First-principles data

formula	symmetry	case	method	N(E) within ~0.4 eV of EF [states/eV per atom]
Ni2B	I4/mcm, tetragonal	neutral B vacancy (VB), 24-atom cell	DFT (PBE)	0.747
GaAlNAs	P3m1, trigonal	neutral Al-on-Ga antisite defect (AlGa), 36-atom cell	DFT (PBE)	0.105
HfNbAlC	P-3m1, trigonal	neutral Hf vacancy (VHf), 32-atom cell	WC	0.488
Ta3Nb2N5	Amm2, orthorhombic	-	r2SCAN meta-GGA	0.066